Cl1 Cs2 K1 O1 in P4/mmm, no. 123 / vdW-DF3-opt1 (remark: without LO-TO splitting) / maximum zone-center phonon frequency (no LO-TO splitting): 275 cm-1
Ca3 S8 Si1 Sr3 in R-3m, no. 166 / PBEsol (remark: without LO-TO splitting) / maximum zone-center phonon frequency (no LO-TO splitting): 328 cm-1
ordered FrRb3Te0.5Se1.5 in Fmm2, no. 42 / r²SCAN / volume per atom: 48.2 Å³ per atom
Cd4Zn4S7Se in P3m1 / r²SCAN+SOC / computed band gap E_g: 1.12 eV
Ag1 Ga1 Sr1 Zn1 in R3m, no. 160, on the lattice of SrPdZnGa / PBEsol / near-Fermi-level density of states (DOS, window half-width ≈ 0.2 eV): 0.492 states/eV per atom / average Fermi velocity: 5.820 10⁵ m/s / Drude plasma energy ħω_p averaged over directions: 5.137 eV / intraband plasma energy for polarisation parallel to the basal plane: 5.901 eV / orientation-averaged ρλ product: 14.28 10⁻¹⁶ Ω m² / product of resistivity and electron mean free path in the ab plane: 11.09 10⁻¹⁶ Ω m²
Ni1 Ta1 in Cmcm, no. 63 / PBEsol / lowest zone-center optical phonon frequency (negative if imaginary): 117.0 cm-1
Ca1 Li2 in Fd-3m, no. 227, on the lattice of CaAl2 / HSE06 / near-Fermi-level density of states (DOS, window half-width ≈ 0.2 eV): 0.668 states/eV per atom
Lu1 O8 V2 Y1 in I-4m2, no. 119 / r²SCAN+D3(BJ)-ATM / hole effective mass m_h* harmonically averaged over directions: 4.997 m0
NaNbO3 (sodium niobium oxide) in P4mm, no. 99 / RPA@r²SCAN / heat of formation: -2.64 eV atom⁻¹ [observed: NaNbO3 (rhombic, Pbcm): formation enthalpy -1325 kJ/mol (298 K)]
GaAs (gallium(III) arsenide), +3% uniaxial strain along [001] / PBEsol / computed band gap E_g: 0.24 eV [observed: unstrained GaAs (zincblende, F-43m): band gap 1.43 eV]
WOCl4 (tungsten(VI) oxytetrachloride) in P-1, no. 2 / r²SCAN+D3(BJ) / density: 3.926 g/cc / average nearest-neighbor distance: 2.090 Å / unit-cell edge length a: 6.149 Å / b lattice parameter: 6.970 Å / unit-cell parameter c: 7.308 Å / average first-shell bond length around the O site: 1.672 Å [observed: WOCl4 (tetragonal, I4): density 3.95 g/cm³]
Mn1 P4 Ru1 in P2/m, no. 10 / r²SCAN (remark: doubtful) / volume per atom: 14.5 Å³ per atom